formula & system & method & remark & transition-state energy (relative to the separated reactants) [eV] & activation barrier (from the adsorbed state) [eV] & shift of the transition-state energy by the inhibitor (inhibited less uninhibited surface, each at its best site) [eV] \\
\hline
clean (110) surface of tungsten & reaction MoCl5 → MoCl4* + Cl* at a full inhibitor layer of 1,3-diisopropylimidazol-2-ylidene (bound by IiPr → C9H15N2* + ½ H2; 1.3 per nm²), 1.48 nm² surface unit cell & optB88-vdW//r2SCAN+rVV10 & not checked against measurements; an unconfirmed saddle; the inhibitors move aside, over an unknown barrier & -5.57 & 0.11 & 0.43 \\